Computed values

| Compound | Space group | Functional | DOS(E<sub>F</sub>) [per eV per atom] |
|---|---|---|---|
| V<sub>3</sub>CrAl | C2/m, monoclinic | r²SCAN | 1.00 |
| NbMoS<sub>4</sub> | P-6m2, hexagonal | r2SCAN+rVV10 | 0.15 |
| Ba<sub>3</sub>Pd<sub>4</sub>As<sub>4</sub> | Pmmm, orthorhombic | r²SCAN | 0.32 |
| MgHfZn<sub>6</sub> | Amm2, orthorhombic | r²SCAN | 0.31 |